First-principles data

| Formula | System | Method | Remark | pre-modification mean ICOHP of the Si-Si back bonds that survive, at surface Si that becomes bonded to 2 added F [eV] | Average back-bond ICOHP to Si after surface modification (unbroken bonds, surface Si with 2 added F) [eV] |
|---|---|---|---|---|---|
| F adsorbed on clean Si(100)-p(2×2) with tilted dimers, 16.9 atoms/nm² | surface unit cell of 1.18 nm² | r²SCAN+rVV10 | a rebuilt layer, which a real surface needn't reach; from a provisional projection | -5.46 | -5.94 |